P42/mnm CrO2(100) on Fm-3m BaS(100) was studied in r2SCAN+rVV10 with HSE06 band edges (remark: this method failed a lab check: a barrier's change between two metals on one substrate), where its electron barrier equals 2.73 eV and its hole barrier equals 0.34 eV.
ML GeS contacted by NiAl(110) was studied in r2SCAN+rVV10 with HSE06 band edges (remark: the sheet didn't stay whole; this method failed a lab check: a barrier's change between two contacts, against spectra), where its electron barrier equals 1.231 eV and its hole barrier equals 1.169 eV.